First-principles data

amorphous phase of InGaZnO$_4$ (270 K/ps quench), O atom (bonded to 1 In and 2 Ga; 2.87 Å from the defect) at interstitial H (charge -1; as H on metal; nearest metals Ga at 1.6 Å, Ga at 2.3 Å, In at 2.5 Å, Ga at 3.0 Å and Ga at 3.2 Å)
functional: HSE06 on r2SCAN geometries
remark: such values missed their lab check; a learned potential made the glass; usually not the lowest form at this charge
¹⁷O quadrupole coupling constant (C_Q): 6.05 MHz